Computed values

Within GGA-PBEsol, CuSi2P3 [Imm2] is found to have a modulus of rigidity (Hill average) of 55.69 GPa, an E$_{VRH}$ of 142.1 GPa, a ν$_{VRH}$ of 0.275, an aggregate compressional wave velocity V$_{P}$ of 7.349 km/s, a shear sound speed (polycrystalline) of 4.093 km/s and an elastic Debye temperature θ$_{D}$ of 520.6 K.

orthorhombic AlCu$_{2}$Pt [Pmm2] was studied in r²SCAN, where its electron-phonon interaction constant lambda equals 0.260 and its electron MFP at 300 K equals 16.03 nm.

Within r²SCAN, monoclinic Mg$_{6}$TeS$_{4}$Se [Cm] (remark: without LO-TO splitting) is found to have a maximum zone-center phonon frequency (no LO-TO splitting) of 351 cm^-1.

hexagonal sodium diselenide [P6$_{3}$/mmc] was studied in PBE0, where its calculated energy band gap equals 2.11 eV.